Calculated properties

tetragonal K2MgSiS4 (I-42m, no. 121)
functional: HSEsol
formation energy from the elements: -1.30 eV atom⁻¹

orthorhombic NaC4PO3 (Aem2, no. 39)
functional: r²SCAN+rVV10
formation energy from the elements: -1.22 eV atom⁻¹

orthorhombic ordered Cs0.5K0.5SrCl3 (Pmmn, no. 59)
functional: r²SCAN+rVV10
formation energy from the elements: -2.67 eV atom⁻¹

orthorhombic LaThAl2 (Amm2, no. 38), no spin
functional: r2SCAN meta-GGA
formation energy from the elements: -0.35 eV atom⁻¹

monoclinic Na2Rh3PdB4 (C2, no. 5)
functional: r2SCAN meta-GGA
formation energy from the elements: -0.30 eV atom⁻¹

cubic Cs2TlRhF6 (Fm-3m, no. 225)
functional: r2SCAN meta-GGA
formation energy from the elements: -2.42 eV atom⁻¹

rhombohedral BiMg2AlO6 (R3, no. 146)
functional: r2SCAN meta-GGA
formation energy from the elements: -2.33 eV atom⁻¹

tetragonal CsLuO2 (I-42d, no. 122)
functional: r²SCAN+rVV10
formation energy from the elements: -2.90 eV atom⁻¹

monoclinic K2SrSnI6 (C2, no. 5)
functional: r2SCAN meta-GGA
formation energy from the elements: -1.40 eV atom⁻¹

TlCuPdPtO4 (C2/m)
functional: HSE06+D3
formation energy from the elements: -0.57 eV atom⁻¹

monoclinic Ba3I5Cl (C2/m, no. 12)
functional: GGA-PBE
formation energy from the elements: -1.95 eV atom⁻¹

cubic PdSi2 (Fm-3m, no. 225)
functional: r2SCAN meta-GGA
formation energy from the elements: -0.14 eV atom⁻¹